- alpha-quartz silica (P3_221), Zr–B defect pair (Zr(Si)–B(Si)), charge 0, spin 1/2, about C1 symmetry, nucleus: B with 4 O at 1.40 to 1.49 Å, part of the defect, 1.48 Å from the atom with the most spin: HSE06 (remark: in a test radical the isotropic part was over 25% off the all-electron value) isotropic ¹¹B hyperfine coupling a -21.5 MHz, axial ¹¹B hyperfine coupling b (A∥ = a + 2b) -2.82 MHz
- h-boron nitride, Be–Al defect pair (Be(B)–Al(B)), at the measured lattice, charge +1, spin 1, about C1 symmetry, nucleus: B with 3 N at 1.42 to 1.44 Å, 3.18 Å from the atom with the most spin: HSE06 (remark: in a test radical the isotropic part was over 25% off the all-electron value) isotropic ¹¹B hyperfine coupling a -11.1 MHz, axial ¹¹B hyperfine coupling b (A∥ = a + 2b) -1.83 MHz
- 3C-silicon carbide (F-43m), B–B defect pair (B(Si)–B(Si)), 3C polytype, charge -1, spin 1/2, about Cs symmetry, nucleus: B with 4 C at 1.67 to 1.79 Å, part of the defect, 1.67 Å from the atom with the most spin: HSE06 (remark: in a test radical the isotropic part was over 25% off the all-electron value) isotropic ¹¹B hyperfine coupling a -19.7 MHz, axial ¹¹B hyperfine coupling b (A∥ = a + 2b) 1.49 MHz
- wurtzite GaN (P63mc), B on Ga's site next to interstitial Ga, charge 0, spin 1/2, about Cs symmetry, nucleus: B with 1 N at 1.32 Å and 2 Ga at 2.00 to 2.02 Å, part of the defect, 1.32 Å from the atom with the most spin: PBEsol on HSE06 geometries isotropic ¹¹B hyperfine coupling a -9.14 MHz, axial ¹¹B hyperfine coupling b (A∥ = a + 2b) 15.1 MHz, quadrupole coupling eQVzz/h of ¹¹B 4.35 MHz, net spin on the atom (in its Voronoi cell) 0.205 electrons
- wurtzite aluminum nitride (P6_3mc), Sc–B defect pair (Sc(Al)–B(Al)), charge +1, spin 1/2, about Cs symmetry, nucleus: B with 3 N at 1.48 to 1.53 Å, part of the defect, 2.77 Å from the atom with the most spin: r²SCAN on HSE06 geometries (remark: in a test radical the isotropic part was over 25% off the all-electron value) isotropic ¹¹B hyperfine coupling a 0.03 MHz, axial ¹¹B hyperfine coupling b (A∥ = a + 2b) 0.55 MHz